* Cu4O(AsO4)2 [Pnma]: r2SCAN+U ⟨q_Bader⟩(Cu) 1.28 e, ⟨q_Bader⟩(As) 2.85 e, ⟨q_Bader⟩(O) -1.20 e
* C3H10NI [No. 11]: r2SCAN+rVV10 ⟨q_Bader⟩(C) 0.23 e, ⟨q_Bader⟩(H) 0.11 e, ⟨q_Bader⟩(N) -1.09 e, ⟨q_Bader⟩(I) -0.71 e